* amorphous gallium zinc oxide with an atomic Ga:Zn ratio of 2:1, hydroxyl's O at an O vacancy holding two H (charge +2): HSE06 ΔSCF on r²SCAN geometries (remark: a learned potential made the glass; some sites include a lasting rearrangement of the glass) 1σ spread of the O 1s core-level binding-energy shift over 8 sites 0.50 eV
* amorphous mixed oxide of indium, gallium and zinc in the atomic proportions 3:2:1, hydroxyl's O at interstitial H (charge +1): r²SCAN ΔSCF (remark: a learned potential made the glass; some sites include a lasting rearrangement of the glass) 1σ spread of the O 1s core-level binding-energy shift over 32 sites 0.36 eV
* amorphous indium zinc oxide with an atomic In:Zn ratio of 5:1, O atom (of those within 4 Å) whose 1s level changes most at an O vacancy holding one H (charge -1; with two electrons trapped on metals): LAK ΔSCF on r²SCAN geometries (remark: not checked against measurements; a learned potential made the glass; most sites may ionize in a larger cell; some sites aren't minima in HSE06; most sites are probably less stable than at charge +1) 1σ spread of the O 1s core-level binding-energy shift over 13 sites 0.32 eV
* amorphous In-Ga oxide (In:Ga = 1:5), O atom (of those within 4 Å) whose 1s level changes most at interstitial H (charge -1): LAK ΔSCF on r²SCAN geometries (remark: not checked against measurements; a learned potential made the glass; some sites include a lasting rearrangement of the glass; most sites probably have a lower form) 1σ spread of the O 1s core-level binding-energy shift over 32 sites 0.42 eV
* amorphous In-Ga-Zn oxide (In:Ga:Zn = 2:3:1), O atom (of those within 4 Å) whose 1s level changes most at an O vacancy holding one H (charge -1; with two electrons trapped on metals): r²SCAN ΔSCF (remark: not checked against measurements; a learned potential made the glass; some sites may ionize in a larger cell; some sites aren't minima in HSE06; some sites include a lasting rearrangement of the glass; most sites are probably less stable than at charge +1) 1σ spread of the O 1s core-level binding-energy shift over 30 sites 0.51 eV